Computed values

Q: What does r²SCAN give for a Co_Si center in K2NiF4-type Ca2O4Si [No. 139] (1-in-5 replacement)?
A: The lattice constant a is 3.597 Å, the lattice constant c is 11.73 Å, the mean distance from the doped site to its 6 nearest neighbours is 1.916 Å and the change in volume per atom is 2.530 %.

Q: What does PET-MAD-S 1.6 (machine-learned potential) give for Zr2Sn [Pnma]?
A: The formation energy is -0.5 eV per atom.